| Formula | Case | Theory | Bond length from Au to Cl [Å] | Bond length from Au to water [Å] |
|---|---|---|---|---|
| aqueous [AuCl(H2O)] | linear, singlet | B3LYP-D4/C-PCM with no outer waters | 2.280 | 2.119 |